When bis(ethylcyclopentadienyl)ruthenium adsorbed on a full inhibitor layer of ethanol (bound by EtOH + OH* → C2H5O* + H2O; 5.4 per nm²) on a-Al2O3 with a surface OH coverage of 7.2 per nm² (1.11 nm² surface unit cell) is calculated with r2SCAN+rVV10 (remark: not checked against measurements; one patch of a glass that a learned potential made; the slab has a lower form), the molecular adsorption energy (negative if bound) is -0.76 eV.
We ran rev-vdW-DF2//r2SCAN+rVV10 on tetrakis(tert-butoxo)hafnium adsorbed on a full inhibitor layer of acetic acid (bound by AcOH + OH* → C2H3O2* + H2O; 6.7 per nm²) on a-HfO2 with a surface OH coverage of 6.7 per nm² (1.19 nm² surface unit cell) (remark: not checked against measurements; crowded by its periodic images; one patch of a glass that a learned potential made) and found that its molecular adsorption energy (negative if bound) is -1.06 eV.
We ran rev-vdW-DF2//r2SCAN+rVV10 on dimethylbis(methylcyclopentadienyl)hafnium adsorbed on a full inhibitor layer of acetic acid (bound by AcOH + OH* → C2H3O2* + H2O; 3.4 per nm²), less one molecule per cell, on a-SiO2 with a surface OH coverage of 4.1 per nm² (1.45 nm² surface unit cell) (remark: not checked against measurements; one patch of a glass that a learned potential made; the slab has a lower form) and found that its molecular adsorption energy (negative if bound) is -0.71 eV.
When MoOCl4 adsorbed on a full inhibitor layer of (dimethylamino)trimethylsilane (bound by SiMe3(NMe2) → SiC5H14N* + ½ H2; 2.0 per nm²) on bare W(110) (1.48 nm² cell) is calculated with rev-vdW-DF2//r2SCAN+rVV10 (remark: not checked against measurements; the inhibitors move aside, over an unknown barrier), the molecular adsorption energy (negative if bound) is -4.04 eV.
When acetic acid adsorbed on amorphous Si3N4 with 4.3 NH2 and 4.3 NH per nm² (1.16 nm² cell) is calculated with optB88-vdW//r2SCAN+rVV10 (remark: not checked against measurements; one patch of a glass that a learned potential made; the slab has a lower form), the molecular adsorption energy (negative if bound) is -1.04 eV.
When aniline adsorbed on clean TiN(100) (1.16 nm² surface unit cell) is calculated with optB88-vdW//r2SCAN+rVV10 (remark: not checked against measurements), the molecular adsorption energy (negative if bound) is -1.31 eV.
When tricarbonyl(trimethylenemethane)ruthenium adsorbed on a full inhibitor layer of N,N-dimethylaniline (bound by PhNMe2 → C8H10N* + ½ H2; 1.9 per nm²), less one molecule per cell, on clean ruthenium (0001) surface (1.57 nm² surface unit cell) is calculated with optB88-vdW//r2SCAN+rVV10 (remark: not checked against measurements), the molecular adsorption energy (negative if bound) is -0.77 eV.
We ran optB88-vdW//r2SCAN+rVV10 on MoCl5 adsorbed on a full inhibitor layer of pentanenitrile (bound by BuCN → C5H8N* + ½ H2; 2.6 per nm²) on clean molybdenum (110) surface (1.54 nm² surface unit cell) (remark: not checked against measurements) and found that its molecular adsorption energy (negative if bound) is -1.90 eV.
We ran RPBE//r2SCAN+rVV10 on tetrakis(ethylmethylamido)hafnium adsorbed on clean copper (100) surface (1.01 nm² surface unit cell) (remark: not checked against measurements; crowded by its periodic images) and found that its molecular adsorption energy (negative if bound) is 1.67 eV.